{"formula": "clean Si(001)-2×1 at an in-plane strain of −1.5%", "case": "reaction GeH4(g) → GeH3* + H* (dissociative adsorption) at the two atoms of one dimer (bare Si and bare Si), 2.29 nm² supercell", "xc": "transition-state theory on rev-vdW-DF2//r2SCAN+rVV10", "remark": "r2SCAN+rVV10 missed its lab check on barriers", "base-10 logarithm of the per-site rate (s⁻¹, per free site) of barrier crossing from the gas at 1 Torr and 400 °C": 2.5, "base-10 logarithm of the per-site rate (s⁻¹, per free site) of barrier crossing from the gas at 1 Torr and 600 °C": 2.7, "base-10 logarithm of the per-site rate (s⁻¹, per free site) of barrier crossing from the gas at 1 Torr and 800 °C": 2.8, "base-10 logarithm of the per-site rate (s⁻¹, per free site) of barrier crossing from the gas at 1 Torr and 1000 °C": 2.9, "log10 of the rate coefficient in s⁻¹ for crossing the barrier out of the adsorbed state at 400 °C": 9.3, "log10 of the rate coefficient in s⁻¹ for crossing the barrier out of the adsorbed state at 600 °C": 10.0}
{"formula": "hydroxylated (101) face of α-cristobalite (SiO2) bearing 4.9 Q³ silanols per nm²", "case": "etch step (*O)3TiF + HF(g) → (*O)2TiF2···*OH (HF adding across the Ti-O back bond; Ti in place of the reacting Si atom), cell area 1.63 nm²", "xc": "transition-state theory on HSE06-D3(BJ)//r2SCAN+rVV10 with a ωB97M-V cluster correction", "remark": "r2SCAN+rVV10 missed its lab check on barriers", "log10 reaction rate (s⁻¹ per free site, from gas, 1 Torr, 25 °C)": 2.7, "log10 reaction rate (s⁻¹ per free site, from gas, 1 Torr, 250 °C)": 2.6, "log10 reaction rate (s⁻¹ per free site, from gas, 1 Torr, 600 °C)": 2.6, "common logarithm of the rate coefficient in s⁻¹ for crossing the barrier from the adsorbed state at 25 °C": 6.8, "common logarithm of the rate coefficient in s⁻¹ for crossing the barrier from the adsorbed state at 250 °C": 9.5, "common logarithm of the rate coefficient in s⁻¹ for crossing the barrier from the adsorbed state at 600 °C": 10.9}